{"formula": "α-cristobalite SiO2(101) surface with 4.9 single silanol groups per nm²", "case": "band of the antisymmetric C-H stretch of CH3 bonded to Hf (2 modes per cell) at the reacting site after the step O-H* + HfCp2Me2 → O-Hf(C5H5)2Me* + CH4, computational cell 1.6 nm² in area", "xc": "GGA-PBEsol", "remark": "not checked against measurements; the product may have lower forms; rough, from few k-points", "infrared intensity (per cell, summed over both in-plane directions) [km/mol]": 9.2}